Q: What does DFT (r2SCAN) give for an O atom (bonded to 1 Ga and 3 Zn; to 1 Ga and 2 Zn without the defect; 3.07 Å from the defect) at an O vacancy holding one H (charge +1; as H on metal; the missing O was bonded to 2 In and 2 Zn; nearest metals Zn at 1.7 Å, In at 2.3 Å, Zn at 2.4 Å, In at 2.8 Å and Zn at 4.3 Å) in amorphous InGaZnO4 of low density (5.24 g/cm³) (remark: such values missed their lab check; a learned potential made the glass; includes a lasting rearrangement of the glass)?
A: The C_Q (e²qQ/h) of ¹⁷O is -1.69 MHz and the quadrupolar asymmetry parameter ηQ is 0.78.

Task: estimate the DD-PBE0 on HSE06 geometries result for iron substituting for hafnium in ordered Hf₀.₅Zr₀.₅O₂ [Pc] (polar orthorhombic phase, Hf and Zr in alternate (001) planes, charge 0, spin 3, about C1 symmetry) (remark: a lower, rearranged state exists).
Answer: total net spin on iron atoms 4.26 electrons, total net spin on hafnium atoms 0.00 electrons, total net spin on oxygen atoms 1.73 electrons and total net spin on zirconium atoms 0.01 electrons